CdHgMgTe4Zn (I-4, no. 82); PBEsol; enthalpy of formation: -0.43 eV per atom
AuCaSr2 (Pnma, no. 62), (110)-oriented surface, thickness t = 9.4 Å; SevenNet-0 (machine-learned potential); E_surf: 0.25 J/m2
AsCd4Na4P3 (P-43m, no. 215); HSE06; enthalpy of formation: -0.37 eV per atom
Co3Fe5NiPd (P4mm, no. 99), (110)-oriented surface, thickness t = 3.8 Å; PBEsol; WF: 4.81 eV